We ran binary-encounter-Bethe (BEB) theory on G0W0 levels//ωB97X-D3(BJ) on gaseous NbO2Cl (name: chlorodioxoniobium) (remark: not checked against measurements) and found that its peak value of the total electron ionisation cross-section Q$_{ion}$ is 10.9 Å² and its electron energy at the peak of the ionisation cross section is 82 eV.
When gaseous IrF3Cl (name: chlorotrifluoroiridium) is calculated with binary-encounter-Bethe (BEB) theory on G0W0 levels//ωB97X-D3(BJ) (remark: not checked against measurements), the peak value of the total electron ionisation cross-section Q$_{ion}$ is 11.5 Å² and the electron energy at the peak of the ionisation cross section is 97 eV.
When gaseous SnH2(OMe) (name: dihydrido(methoxo)tin) is calculated with binary-encounter-Bethe (BEB) theory on G0W0 levels//ωB97X-D3(BJ) (remark: this method missed its lab check), the peak value of the total electron ionisation cross-section Q$_{ion}$ is 9.93 Å².
When gaseous BF2Br (name: bromodifluoroborane) is calculated with binary-encounter-Bethe (BEB) theory on G0W0 levels//ωB97X-D3(BJ) (remark: this method missed its lab check), the peak value of the total electron ionisation cross-section Q$_{ion}$ is 7.39 Å².